DFT results

Ru<sub>3</sub>V<sub>2</sub>Mg (P4/mmm), metal: Mg; r²SCAN; cathodic limit vs. Mg: 0.00 V; specific capacity for the first step of reduction by magnesium: 0 mAh/g; oxidative decomposition voltage relative to magnesium metal: 0.34 V; Mg capacity of the first oxidation step: 125 mAh/g